Q: What does r²SCAN+rVV10 give for EtCOOH adsorbed on amorphous Al2O3 with 7.2 OH per nm² (undissociated, 0.90 molecules/nm²) (remark: not checked against measurements; one small patch, and a learned potential made the glass; the surface is metastable, as it has a lower form)?
A: The E_ads (negative for stable adsorption) is -1.48 eV.

Task: estimate the HSE06-D3//r²SCAN+rVV10 result for atomic Cl adsorbed on hydroxylated tetragonal SrTiO3(001), SrO-ended, with 3.3 OH that bridge two Sr and 3.3 lattice OH per nm² (coverage 0.83 per nm²) (remark: not checked against measurements; the real surface's reconstruction is left out; the surface is metastable, as it has a lower form; a bond of the surface opens).
Answer: E_ads (negative for stable adsorption) -1.67 eV and E(adsorbate/surface) − E(surface) − ½E(Cl₂) -0.36 eV

Task: estimate the vdW-DF2 result for B2H6 adsorbed on W(110), with half a layer of O in threefold hollows (2×1) (coverage 0.88 per nm², intact) (remark: not checked against measurements; at best metastable, as a reacted form is lower in r2SCAN+rVV10).
Answer: E_ads (negative for stable adsorption) -0.29 eV

Task: estimate the ωB97M-V//r²SCAN+rVV10 result for Hf(NMe2)4 adsorbed on hydroxylated monoclinic HfO2(-111), with 2.3 terminal OH and 2.3 bridging OH per nm² (undissociated, 0.76 molecules/nm²) (remark: not checked against measurements; at best metastable, as a reacted form is lower in r2SCAN+rVV10).
Answer: E_ads (negative for stable adsorption) -3.34 eV

Task: estimate the ωB97M-V//r²SCAN+rVV10 result for SiH2(NMe2)2 adsorbed on Si(100)-(2×1), with one Cl on each dimer atom (undissociated, 0.85 molecules/nm²) (remark: not checked against measurements).
Answer: E_ads (negative for stable adsorption) -0.48 eV

Task: estimate the HSE06-D3//r²SCAN+rVV10 result for SiH2(NEt2)2 adsorbed on bare anatase TiO2(101) (coverage 0.52 per nm², intact) (remark: not checked against measurements; partly dissociated, with a bond stretched by over 18%; at best metastable, as a reacted form is lower in r2SCAN+rVV10).
Answer: E_ads (negative for stable adsorption) -1.49 eV

Q: What does optB88-vdW//rev-vdW-DF2 give for cyclic CH(CH₂CH₃)CH₂CH₂CH₂CH₂CH₂ adsorbed on the Ru(101̄5) surface (remark: the same calculation in rev-vdW-DF2 missed its lab check)?
A: The adsorption energy (negative values indicate binding) is -1.21 eV and the energy of formation from CH₄(g) and H₂(g) is 3.81 eV.

Q: What does r²SCAN+rVV10 give for tBuSH adsorbed on α-cristobalite SiO2(101) with 4.9 single silanols per nm² (undissociated, 0.61 molecules/nm²) (remark: this method missed its lab check)?
A: The E_ads (negative for stable adsorption) is -0.63 eV.